bare Ta(110), surface Ta atom (bonded to 10 Ta, and to Cl and Si of the adsorbate; 0.1 Å above the adsorbate-free surface's top heavy atom; Ta-Ta 2.81 to 3.39 Å, Ta-adsorbate Cl 2.60 Å, Ta-adsorbate Si 2.82 Å) beside reacted SiHCl3 (split into ClSi (on Ta), H (on Ta) and 2 × Cl (on Ta)), coverage 0.81 per nm²
functional: PBEsol ΔSCF on r2SCAN+rVV10 geometries
remark: its lab check passed, but had no case like this; other products may be lower
core-level Ta 4f7/2 binding energy (from the Fermi level, calibrated to one measured line): 22.20 eV
core-level Ta 4f7/2 binding-energy shift (relative to the substrate's own line): 0.64 eV